Calculated properties

PBEsol run on orthorhombic MoW3 (#71) finished: average volume per atom = 15.6 Å³ per atom
HSE12s run on tetragonal Li4S4Zr (#121) finished: average volume per atom = 22.0 Å³ per atom
PET-MAD-S 1.6 (machine-learned potential) run on tetragonal AgCd2Y3 (#123) finished: arithmetic mean of the Voigt and Reuss shear moduli = 29.65 GPa, Hill-averaged Young's modulus = 77.01 GPa, elastic stiffness constant C11 = 89.96 GPa, elastic stiffness constant C12 = 50.14 GPa, elastic stiffness constant C13 = 51.30 GPa, elastic stiffness constant C33 = 88.70 GPa
PET-OMAD-S (machine-learned potential) run on triclinic AlGaIn4P4Sb2 (#1) finished: lowest q = 0 optical phonon frequency ν_opt (minus sign if imaginary) = 17.72 cm-1
r²SCAN run on orthorhombic BaCaFeO5Sr (#44), at 2 GPa (remark: doubtful; without LO-TO splitting) finished: highest phonon wavenumber at q = 0 (without LO–TO splitting) = 570 cm-1
PBEsol run on MgGeN2 (R-3m), -0.5% uniaxial strain along [11-20] finished: lowest q = 0 optical phonon frequency ν_opt (minus sign if imaginary) = 212.0 cm-1, phonon thermal conductivity κ_ph in the plane normal to c at 300 K = 20.55 W/m-K, Tr(κ_L)/3 at 300 K with zero isotopic mass variance = 19.84 W/m-K
r2SCAN-L run on monoclinic AlCdCuS3 (#8), +2% biaxial strain in the (001) plane, other dimensions held finished: calculated energy gap = 0.71 eV
PBEsol run on ferroelectric LN finished: lowest q = 0 optical phonon frequency ν_opt (minus sign if imaginary) = 147.9 cm-1, lattice thermal conductivity (κ_xx + κ_yy + κ_zz)/3 at 300 K = 4.070 W/m-K, phonon thermal conductivity κ_ph in the plane normal to c at 300 K = 3.605 W/m-K, lattice thermal conductivity in the c direction at 300 K = 5.001 W/m-K, Tr(κ_L)/3 at 300 K with zero isotopic mass variance = 4.076 W/m-K [experiment: thermal conductivity 4.2 W/(m K) (trigonal, 298 K), thermal conductivity 4.5 W/(m K) (single crystal, in the basal plane, 300 K), thermal conductivity 4.4 W/(m K) (single crystal, along c, 300 K)]
vdW-DF-cx run on monoclinic AsN6PZn4 (#8) finished: harmonic average of the effective mass of holes over crystal directions = 0.854 m_e
GAM run on hexagonal BaBiRb (#194) (remark: without LO-TO splitting) finished: highest phonon wavenumber at q = 0 (without LO–TO splitting) = 84 cm-1
r²SCAN run on VRuIrPt (Pmmm), on the lattice of VFeIrPt (remark: without LO-TO splitting) finished: highest phonon wavenumber at q = 0 (without LO–TO splitting) = 249 cm-1
r²SCAN run on monoclinic Hg4Mg2SSe4Te (#12) finished: lowest q = 0 optical phonon frequency ν_opt (minus sign if imaginary) = -125.0 cm-1